DFT results

Compound, Space group, Theory, Remark, Highest phonon wavenumber at q = 0 (without LO–TO splitting) [cm-1]
BaScMg, "Imma, no. 74", PET-MAD-S 1.6 (machine-learned potential), without LO-TO splitting, 195